Calculated properties

Formula & Space group & System & Method & Remark & r2SCAN energy of H$_2$O fragments coadsorbed on neighboring sites [eV] \\
\hline
Ba2 Ge1 In7 & P-4m2 & (112)-oriented surface & r²SCAN & on (112), O next to Ba and In, H to Ge & -0.36 \\
Hf4C3 & C2/m & (001) surface & r²SCAN & on (001), O next to Hf, H to C & -3.15 \\
Ir1 Nb1 Si1 & Pnma & (210)-oriented surface & r²SCAN & on (210), O next to Nb, H to Ir & -1.84 \\
Li3Zn2Ga9 & Immm & (013) surface & r²SCAN & on (013), O next to Ga and Li, H to Ga & -1.01 \\
Sr3Ni2In3 & C2/m & (100) surface & r²SCAN & on the first side of (100), next to In and Sr & -1.74 \\
B1 N2 Zr4 & Cmcm & (023)-oriented surface & r²SCAN & on (023), O next to Zr, H to B and Zr & -2.83 \\
Bi1 In1 K2 & Pbcm & (110)-oriented surface & r²SCAN & on (110), O next to K, H to Bi & -0.55 \\
B2 TiCo & - & (110)-oriented surface & r²SCAN & on (110), next to Co and Ti & -2.98 \\
B3 Mo1 & R-3m & (01-12)-oriented surface & r²SCAN & on (01−12), O next to B and Mo, H to B & -2.42 \\
MgZr3Zn4 & I4/mmm & (100) surface & r²SCAN & on (100), O next to Zr, H to Zn and Zr & -2.26 \\
orthorhombic LuCrO$_3$ & - & (121)-oriented surface & r²SCAN & on (121), O next to Cr and Lu, H to O & -2.47 \\
YRu2B2 & Fddd & (111) surface & r²SCAN & on (111), O next to Y, H to Ru & -1.90 \\